crystal  space group  case  method  remark  result
Hf₃ZrTi₂N₆  C2/m  -  LDA  doubtful: it includes the strain energy of another functional's geometry  enthalpy of formation -2.11 eV/atom
WMo₃S₃Se₅  P3m1  -1.2% (0001) biaxial strain  PBE+D3(BJ)  doubtful: the gap is so narrow that the bands may be inverted  hole effective mass (harmonic mean over directions) 1.090 m_e